Simulation summary

cubic BaFeO3 (Pm-3m), Cs substituting for Ba, 1 in 8
functional: BEEF-vdW
total spin magnetic moment of the cell: 28.82 Bohr magnetons
largest single-site spin moment (m_max): 2.914 Bohr magnetons